Simulation summary

At the DFT (r2SCAN) level, a (110)-cut slab of AgAu₈ (about 12 Å thick ({100} on the underlying cubic axes), with Pd for the outermost Au) shows a work function of 4.99 eV. According to DFT (r2SCAN), the (101) surface of NiCuIn4 [P4/mmm] (3.6 Å film) has a surface energy of 0.81 J/m². According to DFT (r2SCAN), NTi₂Zn(001) surface [No. 63] (4.1 Å film) has a work function of 3.68 eV. According to hybrid DFT (HSE06), a neutral S-on-Tl antisite (6-fold site) in shandite-type Pd₃S₂Tl₂ (28-atom cell) has a density of states within about 0.4 eV of the Fermi level of 0.370 states/eV per atom. At the DFT-PBEsol level, the (110) surface of Hf3ZrPd2 [P4mm] (9.3 Å film) shows a surface energy of 2.01 J/m². At the HSE03 level, Al₃MnSi₂Y₃(101̄0) surface [No. 189] (11.8 Å film) (remark: not the ground state; doubtful: it includes the strain energy of another functional's geometry) shows a surface energy of 1.36 J/m². At the rev-vdW-DF2 level, a free-standing 2D crystal of boron monoselenide [No. 160] (1 layer) shows an electron affinity of 3.17 eV. At the DFT (r2SCAN) level, a neutral B vacancy in AsB₂Nb₅ [No. 69] (32-atom cell) shows a density of states within about 0.4 eV of the Fermi level of 0.378 states/eV per atom. At the MS-PBEl level, Ag₄Ba₃Sn₂(110) surface [No. 12] (8.9 Å film) shows a density of states within about 0.2 eV of the Fermi level of 0.761 states/eV per atom. At the MS0 level, Rh substituting for Ge in beta-Ge3N4 [P63/m] (1 in 18) shows a net spin moment of the cell of 1 μB and a largest spin moment on one atom of 0.515 μB. According to hybrid DFT (HSE06), the (100) surface of MoCoNi2Si5 [I-4m2] (3.8 Å film) (remark: doubtful: it includes the strain energy of another functional's geometry) has a surface energy of 1.74 J/m². At the DFT (r2SCAN) level, Bi₃Se₂Te₂ [No. 12] shows a volume of 33.9 Å³ per atom. According to r2SCAN+rVV10, a neutral Pd-on-Mg antisite in MgPd₆Sc [No. 123] (32-atom cell, from the pure elements) has a formation energy of 1.67 eV. At the r2SCAN+rVV10 level, a neutral Cl vacancy (site 2 of 2) in MoO2Cl2 [Cc] (30-atom cell, from the pure elements) shows a formation energy of 1.88 eV. At the WC level, CuEuSb [No. 194] (remark: doubtful: the average over energy may be far from the value at the Fermi level itself, and can even change the other way) shows a density of states within about 0.4 eV of the Fermi level of 2.109 states/eV per atom and a spin polarisation near the Fermi level of 95.87 %. According to DFT (r2SCAN), CrV₃W(001) surface [No. 12] (11.7 Å film) has a mean distance to the nearest neighbour of 2.483 Å, a distance between the film's outermost nuclei of 10.73 Å and a shortest distance between two atoms of 2.353 Å.